{"compound": "amorphous-phase InGaZnO₄", "system": "Ga atom (bonded to 4 O; 3.55 Å from the defect) at an O vacancy holding two H (charge +2; as one H on metal and a hydroxyl; the missing O was bonded to 2 Ga and 1 Zn; nearest metals Ga at 2.0 Å, Zn at 2.1 Å, Ga at 2.5 Å, Ga at 3.1 Å and In at 3.4 Å)", "method": "HSE06 on r²SCAN geometries", "remark": "such values missed their lab check; a learned potential made the glass", "quadrupole interaction constant C_Q of the ⁷¹Ga nucleus [MHz]": 20.2}